Q: What does r2SCAN+D3(BJ) give for In2TeSe (space group Cm) (remark: doubtful: it relaxed to a cell whose proportions differ from the given one's by over 8%)?
A: The formation energy is -0.5 eV/atom.

Q: What does AM05 give for the CoPt2Pd2(1 1 0) surface (space group No. 139) (t_film = 7.6 Å)?
A: The calculated band gap is 0.0 eV.